Calculated properties

We ran r2SCAN+rVV10 on Sc5SbSe4 (No. 166) and found that its mass per unit volume is 5.22 g/cm³, its energy above the convex hull of competing phases is 37 meV/atom, its cohesive energy of the solid is 5.15 eV/atom and its density of states at the Fermi energy is 0.53 per eV per atom.